Bi2MgSe4 (space group R-3m) by HSE06 => theoretical smallest valence-to-conduction band separation at the same k-point 1.20 eV, theoretical energy gap including spin-orbit interaction 0.50 eV, theoretical spin-orbit-corrected direct band-gap energy 0.50 eV
Ca2SrSe3 (space group P-3m1, No. 164) by HSE06 => theoretical band-gap energy 2.97 eV
Y5ScAl4 (space group P4/mmm) by r2SCAN => width of the hyperbolic region 0.00 eV, interband ε_2 averaged over 800–2500 nm 25
AlRuZr (space group Cmcm, No. 63) by r2SCAN => plasma energy 4.73 eV, √⟨v_F²⟩ 5.27 ×10⁵ m/s, resistivity–mean free path product (ρλ) 12.5 ×10⁻¹⁶ Ω m², ω_p,min 3.82 eV, ω_p,max 5.78 eV, product of resistivity and electron mean free path along the most favourable axis 9.48 ×10⁻¹⁶ Ω m²
Rh2Y3La2 (space group C2/m, No. 12) by r2SCAN => plasma energy 2.57 eV, √⟨v_F²⟩ 2.87 ×10⁵ m/s, resistivity–mean free path product (ρλ) 22.8 ×10⁻¹⁶ Ω m², ω_p,min 2.53 eV, ω_p,max 2.59 eV, product of resistivity and electron mean free path along the most favourable axis 21.9 ×10⁻¹⁶ Ω m²
MgCaBa (space group P4/nmm, No. 129) by r2SCAN => free-carrier plasma energy without interband screening 2.73 eV, smallest eigenvalue of the unscreened plasma frequency tensor 1.82 eV, first (lowest) plasmon energy 8.04 eV, plasmonic quality factor −ε_1/ε_2 at 633 nm 1.2, percentage of solar radiation absorbed by an opaque slab 33 %, visible light transmittance of a 10 nm film 58 %
ZnCaBa2 (space group P4/mmm, No. 123) by r2SCAN => absorptive part of the interband relative permittivity at 0.5 eV 45, absorptive part of the interband relative permittivity at 0.75 eV 36, absorptive part of the interband relative permittivity at 1 eV 25, absorptive part of the interband relative permittivity at 1.25 eV 18, absorptive part of the interband relative permittivity at 1.5 eV 16, absorptive part of the interband relative permittivity at 2 eV 7.1
Gd5As2O10F (space group P1, No. 1) by HSE06 => theoretical band-gap energy 5.00 eV
ScSr3As3 (space group Pnma, No. 62) by r2SCAN+rVV10 => density-of-states mass of conduction electrons 2.1 m_0, effective DOS N_c (T = 300 K) 7.6e+19 cm⁻³, spacing of the two lowest CBs 0.00 eV, hole effective mass 2.5 m_0, effective hole mass for density of states calculations 5.2 m_0, VB effective density of states at 300 K 2.9e+20 cm⁻³
Ga2CuHf (space group Cmcm, No. 63) by r2SCAN => Fermi-level density of states g(E_F) in the presence of SOC 0.43 per eV per atom
Ni8PtGe2 (space group Immm) by r2SCAN => n(Ge 4p) per atom summed over filled states 3.2, centre of gravity of the occupied Ge 4p states with respect to the Fermi energy -4.68 eV
AcY2Tl3Te6 (space group C2/m, No. 12) by r2SCAN+rVV10 => yttrium electric field gradient (V_zz) 0.49 ×10²¹ V/m², asymmetry parameter η of the Y EFG tensor 0.87, actinium electric field gradient (V_zz) 5.21 ×10²¹ V/m², asymmetry parameter η of the Ac EFG tensor 0.53
C8H6ClN3O (space group P-1) by r2SCAN+rVV10 => conduction-band effective mass at 8° to the b direction 1.8 m_0, m_e* at 9° from the (100) plane normal 5.5 m_0, m_e* at 6° from the ab-plane normal 27 m_0
ErTlRb2F6 (space group P21/c, No. 14) by HSE06 (remark: 4f levels left out) => theoretical smallest valence-to-conduction band separation at the same k-point 6.39 eV
Ir3Co4 (space group P-1, No. 2) by r2SCAN => μ_0M_s 1.39 T, P(E_F) -40 %
IrRuNi (space group Ama2, No. 40) by r2SCAN => average volume per atom 12.8 Å3/atom